Calculated properties

Crystal  System  Functional  Remark  Ground-state spin multiplicity
gaseous Mo(CO)5(PMe3)⁻  in loosely held pieces, anion of: pentacarbonyl(trimethylphosphine)molybdenum  ωB97M-V//ωB97X-D3(BJ)  -  2
gaseous Ru(tmm)Cl2(CO)2  tmm: trimethylenemethane  ωB97M-V//ωB97X-D3(BJ)  a species has a lower, rearranged form  1